compound & space group & system & method & result \\
\hline
monoclinic Cs$_{2}$RbInI$_{4}$ & P2/m & - & SCAN+rVV10 & computed largest energy gap near the Fermi level 3.235 eV; computed ε(lowest unoccupied) − ε(highest occupied) 3.235 eV \\
RhGaSb & F-43m & (110) surface, 6.5 Å film & r2SCAN & computed electronic band gap 0.00 eV \\